Simulation summary

ordered FeSn0.25Ge1.75 (Amm2) / PBE / magnetization M: 0.39 Bohr magnetons per atom
ordered Cd0.5Zn0.5O (P3m1) / MACE-MPA-0 (machine-learned potential) / lowest zone-centre optic mode frequency (negative when imaginary): 67.37 1/cm
8H-SiC (P63mc), +3% equibiaxial strain in (0001) / HSE06@PBE / calculated direct gap E_g,dir: 3.850 eV; vs measured: unstrained SiC (3C, F-43m): smallest direct gap 6.0 eV (298 K)
monoclinic ZrO2 (P21/c), uniaxial strain ∥ [010]: -1.5% / PBEsol (remark: doubtful) / hole effective mass (harmonic mean over directions): 2.461 m_0